DFT results

formula; symmetry; method; remark; result
BeGeN2; I-42d; r2SCAN+rVV10; -; net spin moment 0.00 μB/atom
BiMgCdInO6; R3; r2SCAN meta-GGA; -; bulk modulus B 150 GPa
perovskite YScO3(100) with a cubic LaN(100) overlayer; -; r2SCAN+rVV10 with HSE06 band edges; -; "valence-band offset (LaN minus YScO3) 2.91 eV; conduction-band offset (LaN minus YScO3) -2.75 eV"
amorphous B2Hf2O7 on GaN; -; dielectric-dependent PBE0; a learned potential made the glass; calculated E_g,ins 7.32 eV